[r2SCAN] SrLa2Ru (R3m), 99Ru Mössbauer spectrum: isomer shift against Ru metal (Ru) = 0.34 mm/s, quadrupole coupling (Ru) = -0.28 mm/s, field gradient Vzz (Ru) = -3.64 ×10²¹ V/m², field gradient's asymmetry (Ru) = 0.00
[r2SCAN] FeRuAl2 (I4/mmm, #139), 99Ru Mössbauer spectroscopy: isomer shift against Ru metal (Ru) = -0.29 mm/s, quadrupole coupling (Ru) = 0.38 mm/s, field gradient Vzz (Ru) = 4.96 ×10²¹ V/m², field gradient's asymmetry (Ru) = 0.00